Calculated properties

Compound & Space group & System & Theory & Remark & d_min(Ga-N) at the N core [Å] & Maximum Ga–N bond length at the N core [Å] \\
\hline
GaN & P63mc, no. 186 & basal Shockley partial with an angle of 90° between its Burgers vector and line direction, dislocation with 1/3⟨1-100⟩ Burgers vector on the (0001) slip plane, line parallel to ⟨11-20⟩, core configuration of lowest energy found, periodic dipoles with 15 Å between cores & r2SCAN meta-GGA & not checked against measurements & 1.86 & 2.02 \\